According to PBEsol on HSE06 geometries, Ru on Zr's site in monoclinic ZrO2 (P21/c) (charge 0, spin 1, about C1 symmetry, nucleus: Ru with 6 O at 1.89 to 2.17 Å, part of the defect and with the most spin) (remark: not checked against measurements) has a C_Q(¹⁰¹Ru) of 163 MHz. According to DD-PBE0 on HSE06 geometries, a ruthenium interstitial defect (Ru(i)) in 4H-SiC (4H polytype, charge +1, spin 1/2, about Cs symmetry, nucleus: Ru with 6 Si at 2.14 to 2.63 Å and 6 C at 2.19 to 2.35 Å, part of the defect and with the most spin) (remark: not checked against measurements) has a C_Q(¹⁰¹Ru) of -95.5 MHz. According to HSE, a ruthenium interstitial defect (Ru(i)) in α-Al2O3 (#167) (charge 0, spin 1, about S6 symmetry, nucleus: Ru with 2 Al at 2.20 Å and 6 O at 2.22 Å, part of the defect and with the most spin) (remark: not checked against measurements; the ground state is unsure) has a C_Q(¹⁰¹Ru) of 136 MHz and a nuclear quadrupole coupling asymmetry η of 0.00.